{"formula": "OsCeSi₃", "sg": "No. 107", "xc": "r²SCAN", "mean Bader basin volume (Ce) [Å³]": 19.3, "mean Bader basin volume (Os) [Å³]": 24.5, "mean Bader basin volume (Si) [Å³]": 14.9}
{"formula": "RuMn₈Nb₃", "sg": "No. 156", "xc": "r²SCAN", "mean Bader basin volume (Nb) [Å³]": 15.8, "mean Bader basin volume (Mn) [Å³]": 13.1, "mean Bader basin volume (Ru) [Å³]": 19.5}
{"formula": "MgHfPt2Al2", "sg": "P-3m1", "xc": "r²SCAN", "mean Bader basin volume (Mg) [Å³]": 5.3, "mean Bader basin volume (Hf) [Å³]": 13.9, "mean Bader basin volume (Pt) [Å³]": 32.2, "mean Bader basin volume (Al) [Å³]": 7.8}
{"formula": "BaCu2F8", "sg": "I422", "xc": "r²SCAN", "mean Bader basin volume (Ba) [Å³]": 24.9, "mean Bader basin volume (Cu) [Å³]": 9.4, "mean Bader basin volume (F) [Å³]": 15.5}
{"formula": "InZn₂Sr₄", "sg": "No. 166", "xc": "r²SCAN", "mean Bader basin volume (Sr) [Å³]": 25.9, "mean Bader basin volume (Zn) [Å³]": 48.0, "mean Bader basin volume (In) [Å³]": 44.8}
{"formula": "GaIr₂Li₄Si", "sg": "No. 115", "xc": "r²SCAN", "mean Bader basin volume (Li) [Å³]": 3.0, "mean Bader basin volume (Ir) [Å³]": 28.6, "mean Bader basin volume (Ga) [Å³]": 16.9, "mean Bader basin volume (Si) [Å³]": 14.5}
{"formula": "C₃H₄N₆O₂", "sg": "No. 14", "xc": "r²SCAN+rVV10", "mean Bader basin volume (C) [Å³]": 7.1, "mean Bader basin volume (H) [Å³]": 5.9, "mean Bader basin volume (O) [Å³]": 15.6, "mean Bader basin volume (N) [Å³]": 10.8}
{"formula": "CoCl2·2H2O", "sg": "C2/m", "xc": "r²SCAN+U+rVV10", "mean Bader basin volume (Co) [Å³]": 9.9, "mean Bader basin volume (O) [Å³]": 16.6, "mean Bader basin volume (H) [Å³]": 2.0, "mean Bader basin volume (Cl) [Å³]": 27.6}
{"formula": "CrP₄O₁₂", "sg": "No. 15", "xc": "r²SCAN+U", "mean Bader basin volume (Cr) [Å³]": 7.0, "mean Bader basin volume (P) [Å³]": 2.9, "mean Bader basin volume (O) [Å³]": 16.1}
{"formula": "Hf4CuIn", "sg": "P4/mmm", "xc": "r²SCAN", "mean Bader basin volume (Hf) [Å³]": 19.2, "mean Bader basin volume (Cu) [Å³]": 18.8, "mean Bader basin volume (In) [Å³]": 26.3}
{"formula": "neptunium tetraboride", "sg": "No. 127", "xc": "r²SCAN", "mean Bader basin volume (Np) [Å³]": 18.4, "mean Bader basin volume (B) [Å³]": 8.3}
{"formula": "NbCuSn", "sg": "Pnma", "xc": "r²SCAN", "mean Bader basin volume (Nb) [Å³]": 16.7, "mean Bader basin volume (Cu) [Å³]": 14.4, "mean Bader basin volume (Sn) [Å³]": 20.2}